Simulation summary

HSEsol run on WV (space group Cmmm, orthorhombic) finished: volume per atom = 14.2 Å³ per atom
DFT-r2SCAN run on Nb3Ru (space group Fm-3m) finished: volume per atom = 16.6 Å³ per atom
EAM (force field) run on Ag2Ta3 (space group Fmmm, orthorhombic) (remark: doubtful: it relaxed to a cell whose proportions differ from the given one's by over 8%) finished: volume per atom = 18.3 Å³ per atom
MS-PBEl run on InV3 (space group Pm-3n, cubic) finished: volume per atom = 15.3 Å³ per atom
DFT-PBEsol run on L12 scandium trialuminide finished: volume per atom = 16.9 Å³ per atom
DFT-PBEsol run on Zn2Cu2MgSr (space group P-3m1, trigonal) finished: volume per atom = 18.9 Å³ per atom
r2SCAN+D3(BJ) run on MgCaAsCl (space group R-3m, rhombohedral) finished: volume per atom = 24.2 Å³ per atom
HSE12 run on SnNi4Y (space group Cmmm, orthorhombic) finished: volume per atom = 15.0 Å³ per atom
DFT-HSE06 run on AgCu2 (space group P-3m1, trigonal) finished: volume per atom = 14.1 Å³ per atom
DFT-r2SCAN run on MgAl3O (space group Pm-3m) finished: volume per atom = 15.6 Å³ per atom
DFT-PBEsol run on LiAgAl2Se4 (space group I-42m) finished: volume per atom = 23.3 Å³ per atom
DFT-PBEsol run on SrIn2I4 (space group C2/m) finished: volume per atom = 41.1 Å³ per atom
r2SCAN+D3(BJ) run on InScS3 (space group P21/m, monoclinic), [010] axis strained uniaxially by -0.75% finished: volume per atom = 24.3 Å³ per atom
MACE-MPA-0 (machine-learned potential) run on Zr3HfGe2N2 (space group P3m1, trigonal) finished: volume per atom = 15.8 Å³ per atom
DFT-r2SCAN run on CdNaPTe4 (space group I-4, tetragonal) finished: volume per atom = 38.1 Å³ per atom
DFT-r2SCAN run on Al3RhIrMo3 (space group P3m1, trigonal) finished: volume per atom = 15.6 Å³ per atom